ordered In0.5Al0.5N (P3m1, no. 156), at a pressure of 6 GPa by HSE06 => calculated direct band gap 2.209 eV; vs experiment: In0.5Al0.5N (alloy, wurtzite, P63mc): optical gap 2.56 eV (film, sputtered on sapphire, degenerate n-type 10^20-10^21 cm-3, Burstein-Moss shifted)
ordered Mg0.75Cd0.25O (Cmmm, no. 65), at a pressure of 10 GPa by PBEsol => average volume per atom 10 A^3/atom
VTaGe4 (C2/m, no. 12), at a pressure of 5 GPa by LDA (VWN) => near-Fermi-level density of states (DOS, window half-width ≈ 0.2 eV) 0.347 states/eV per atom
Cd2HgSTe2 (Cm) by LDA (remark: doubtful: it includes the strain energy of another functional's geometry) => heat of formation -0.3 eV atom⁻¹
Ca2BiTaO6 (R-3, no. 148) by MS0 => heat of formation -2.7 eV atom⁻¹
Y2LuAlO (P4/mmm, no. 123), at a pressure of 5 GPa by r2SCAN (remark: without LO-TO splitting) => highest optical phonon frequency at Γ 465 cm⁻¹
InAl3B2P6 (P3m1, no. 156) by r2SCAN => average volume per atom 18 A^3/atom
NbV3O10 (P1, no. 1) by PBEsol => heat of formation -2.4 eV atom⁻¹
CsCuSe (Cmcm, no. 63), uniaxially strained by +1.2% along [100] by PBEsol+U => calculated E_g 2.0 eV
SnSi5 (I-4m2, no. 119), uniaxially strained by +1.5% along [001] by revPBE0 => calculated E_g 1.5 eV
AlGaAsSb (Cc) by PBEsol => calculated E_g 0.9 eV
CdHgZn2Se4 (P3m1, no. 156) by Stillinger-Weber (force field) (remark: without LO-TO splitting) => highest optical phonon frequency at Γ 321 cm⁻¹